Computed values

crystal  space group  system  method  remark  result  experiment
Cu2NiSn  P4/mmm  -  PBEsol  -  bulk modulus 153 GPa  -
HfMg  P4/nmm  on the lattice of HfCd  r2SCAN  -  resistivity times mean free path, ρλ (along c) 26.25 10⁻¹⁶ Ω m²  -
Ti2GaS  R3m  -  PBEsol  -  lowest optical phonon at the zone centre (negative if imaginary) 116.8 cm⁻¹  -
AgSbSn  Amm2  -  HSE06  -  density of states within about 0.2 eV of the Fermi level 0.288 states/eV per atom; mean Fermi velocity 11.31 10⁵ m/s  -
CSi9  R3m  -  r2SCAN  -  density of states within about 0.2 eV of the Fermi level 0.031 states/eV per atom  -
CsLaPbF6  P3  -  r²SCANh  -  computed smallest direct gap 6.612 eV  -
Sn2PbSiO8  C2/m  -  AM05  doubtful: the gap is so narrow that the bands may be inverted  mean electron mass 0.18 electron masses  -
BaPt3Ni2  P6/mmm  -  PBEsol  -  elastic constant C33 279.6 GPa; elastic constant C44 77.70 GPa; Poisson's ratio (Hill average) 0.301; longitudinal speed of sound in a polycrystal 4.381 km/s; transverse speed of sound in a polycrystal 2.338 km/s; elastic Debye temperature 302.2 K  -
InGeTe2  R-3m  ε_[1-100] = +1%, uniaxial  PBEsol  -  lowest optical phonon at the zone centre (negative if imaginary) 61.72 cm⁻¹  -
Ca2ZnTe2S  Immm  -  r2SCAN  -  lowest optical phonon at the zone centre (negative if imaginary) -123.2 cm⁻¹; mean electronic relative permittivity 6.890; long-wavelength refractive index (mean over directions) 2.625  -
Sb2S3  P21/c  -0.8% biaxial strain in the (010) plane  HISS+SOC  -  computed band gap 2.47 eV  unstrained Sb2S3 (orthorhombic, Pnma): band gap = 1.7 eV (300 K)
Cd3Mg2STe4  Imm2  -  PET-OMAD-S (machine-learned potential)  -  shear modulus (Hill average) 12.77 GPa; Young's modulus (Hill average) 34.68 GPa; Poisson's ratio (Hill average) 0.358; longitudinal speed of sound in a polycrystal 3.447 km/s; transverse speed of sound in a polycrystal 1.622 km/s; elastic Debye temperature 171.6 K  -
ordered MgS0.6Se0.4  I-4m2  -  PBEsol  -  bulk modulus 53 GPa  -
Ga5P2As2Sb  R3m  at 1.5 gigapascals  r2SCAN  -  volume 22.4 Å³ per atom  -
Sr3Lu2O5Te  P4/mmm  in the Sr3Sc2O5Te lattice  r2SCAN  -  computed band gap 2.70 eV  -
rhombohedral BiAlO3  R3c  (11-20) plane strained biaxially by +0.8%  DD-RSH-CAM  -  computed smallest direct gap 5.122 eV  -
BaCd2Pb3S6  C2/m  -  r2SCAN  -  mean distance from the Cd site to its 6 nearest neighbours 2.813 Å  -
Sr2IrRuFe2Pb4  C222  -  HSEsol  doubtful  volume 23.3 Å³ per atom  -
Rh4As4SeS3  Cm  -  HSE06  -  computed band gap 0.68 eV  -
SrCr2C2  I4/mmm  -0.5% biaxial strain in the (001) plane  r2SCAN  without LO-TO splitting  top optical phonon 574 cm⁻¹  -
In3Al2P3As2  Imm2  in the In3Ga2P3As2 lattice  HSE06  -  computed band gap 1.79 eV  -
Rb2TeO4  I4/mmm  -  SevenNet-l3i5 (machine-learned potential)  -  bulk modulus 38 GPa  -
Ga3AlNAs3  Amm2  -  r2SCAN  -  density 5.009 g/cm³; mean distance to the nearest neighbour 2.216 Å; lattice constant a 3.822 Å; lattice constant b 7.642 Å; lattice constant c 10.78 Å; mean distance from the N site to its 4 nearest neighbours 2.127 Å  -
Zn2Hg4Se3S3  P1  -  PBEsol  without LO-TO splitting  top optical phonon 307 cm⁻¹  -